Computed values

compound & space group & system & functional & density of states within about 0.4 eV of the Fermi level [states/eV per atom] \\
\hline
orthorhombic TaNb$_{2}$Mo$_{3}$ & Pmma & neutral $\mathrm{Ta_{Nb}}$ defect (next to 4 Mo and 4 Nb), 24-atom supercell & HSE06 & 0.642 \\
tetragonal SrCaMg$_{6}$ & P4/mmm & - & r²SCAN & 0.528 \\
B11 TiAg & P4/nmm & - & vdW-DF-cx & 0.581 \\
Ta3NbS8 & Immm & - & LDA & 0.525 \\
tetragonal MgRh$_{2}$Pt & P4/mmm & $\mathrm{Cd_{Mg}}$ defect, sublattice concentration 1/8 & HSE06 & 0.494 \\
hexagonal Zr$_{3}$TiWSi$_{3}$ & P$\bar{6}$c2 & $\mathrm{Sc_{Zr}}$ defect, sublattice concentration 1/12 & r²SCAN & 0.524 \\
tetragonal LaRhSn$_{3}$ & I4mm & - & LDA & 0.390 \\
tetragonal Ru$_{6}$IrAg & P4/mmm & - & HSE12s & 0.900 \\
triclinic V$_{3}$TaNb$_{2}$C$_{6}$ & P$\bar{1}$ & - & GGA-PBEsol & 0.437 \\
orthorhombic CdPt$_{2}$Ga & Fmmm & - & OFR2 & 0.291 \\
tetragonal NbW$_{7}$ & P4/mmm & - & r2SCAN+rVV10 & 0.375 \\
cubic AgGa$_{7}$ & Fm$\bar{3}$m & $\mathrm{Al_{Ga}}$ defect (next to 12 Ga), sublattice concentration 1/28 & LDA & 0.410 \\